Simulation summary

Ga2Zn2YCa (P-3m1), biaxially strained by -1% in the (0001) plane
functional: LDA
density of states within about 0.2 eV of the Fermi level: 0.430 states/eV per atom

Mn2La2CSi2 (C2/m)
functional: PBEsol
density of states within about 0.2 eV of the Fermi level: 0.881 states/eV per atom

InZnNi6 (P-6m2), alternating spin-up and spin-down (0001) planes
functional: optPBE-vdW
density of states within about 0.2 eV of the Fermi level: 1.627 states/eV per atom
largest spin moment on one atom: 0.000 μB

SnHfSc (P4/nmm)
functional: WC
density of states within about 0.2 eV of the Fermi level: 0.671 states/eV per atom

Cu2PtMn (P4/mmm)
functional: r²SCAN
density of states within about 0.2 eV of the Fermi level: 0.211 states/eV per atom
mean Fermi velocity: 7.902 10⁵ m/s
spin polarisation near the Fermi level: -10.80 %
shear modulus (Hill average): 72.78 GPa
Young's modulus (Hill average): 191.2 GPa
elastic constant C11: 236.9 GPa

Ag2Cu3Ru4 (Imm2)
functional: r²SCAN
density of states within about 0.2 eV of the Fermi level: 0.879 states/eV per atom

LiMgBa6 (I4/mmm)
functional: MS-B86bl
density of states within about 0.2 eV of the Fermi level: 1.386 states/eV per atom

TaNbV2Cr2 (Imm2)
functional: v2-sregTM
density of states within about 0.2 eV of the Fermi level: 0.479 states/eV per atom

GaRe2C (P6_3/mmc), under 10 GPa
functional: SCAN
density of states within about 0.2 eV of the Fermi level: 0.712 states/eV per atom

Ni2TeSe6 (P-31m)
functional: TM
remark: doubtful: it relaxed to a cell whose proportions differ from the given one's by over 8%
density of states within about 0.2 eV of the Fermi level: 0.427 states/eV per atom

AlTi5 (Cmmm), biaxially strained by +1.6% in the (001) plane
functional: r²SCAN
remark: doubtful: the average over energy may be far from the value at the Fermi level itself, and can even change the other way
density of states within about 0.2 eV of the Fermi level: 1.185 states/eV per atom

W2NbCN2 (Amm2)
functional: r²SCAN
density of states within about 0.2 eV of the Fermi level: 0.315 states/eV per atom

ReMo2WS8, sheet, uniaxially strained by +2% along a shortest lattice vector
functional: PBEsol
density of states within about 0.2 eV of the Fermi level: 0.474 states/eV per atom
energy relative to the unstrained cell: 0.832 meV/atom
uniaxial stress, positive in tension: 0.916 N/m

ZnCe3N (P4/mmm)
functional: r²SCAN
density of states within about 0.2 eV of the Fermi level: 1.766 states/eV per atom

Mo2TaB2 (P4/mbm), +2.4% (001) biaxial strain, out-of-plane dimension fixed
functional: r²SCAN
density of states within about 0.2 eV of the Fermi level: 0.513 states/eV per atom
mean in-plane stress, positive in tension: 15.54 GPa

Mn2NiSn (P4/mmm)
functional: r²SCAN
density of states within about 0.2 eV of the Fermi level: 0.455 states/eV per atom
mean Fermi velocity: 5.926 10⁵ m/s
spin polarisation near the Fermi level: -12.63 %
largest spin moment on one atom: 3.918 μB

MoSnSSe3 (Pm)
functional: r2SCAN+rVV10
density of states within about 0.2 eV of the Fermi level: 0.325 states/eV per atom
shear modulus (Hill average): 23.16 GPa
Young's modulus (Hill average): 57.40 GPa
Poisson's ratio (Hill average): 0.239

V2Zr2C3 (R3m)
functional: r²SCAN
density of states within about 0.2 eV of the Fermi level: 0.470 states/eV per atom

In2KTlO2 (Cm), under 8 GPa
functional: HSE06
density of states within about 0.2 eV of the Fermi level: 0.059 states/eV per atom

ZnAu2PdY4 (R-3m), uniaxial [11-20] strain of +1%
functional: r²SCAN
density of states within about 0.2 eV of the Fermi level: 0.534 states/eV per atom
energy relative to the unstrained cell: 0.628 meV/atom
uniaxial stress, positive in tension: 0.895 GPa

NiCuAl2 (Imm2), +3% biaxial strain in the (001) plane, other dimensions held
functional: r²SCAN
density of states within about 0.2 eV of the Fermi level: 0.390 states/eV per atom
mean Fermi velocity: 6.658 10⁵ m/s
energy relative to the unstrained cell: 22.88 meV/atom
mean in-plane stress, positive in tension: 9.083 GPa

AlMn4Ti (F-43m), biaxially strained by -4.5% in the (111) plane
functional: vdW-DF-cx
density of states within about 0.2 eV of the Fermi level: 1.138 states/eV per atom
energy relative to the unstrained cell: 59.04 meV/atom
mean in-plane stress, positive in tension: -18.40 GPa

W3CAs (Cmcm)
functional: HSE06
density of states within about 0.2 eV of the Fermi level: 0.497 states/eV per atom

NiCaSi2 (P6_3/mmc), uniaxial [0001] strain of +1%
functional: r2SCAN+rVV10
density of states within about 0.2 eV of the Fermi level: 0.294 states/eV per atom
energy relative to the unstrained cell: 0.557 meV/atom
uniaxial stress, positive in tension: 1.045 GPa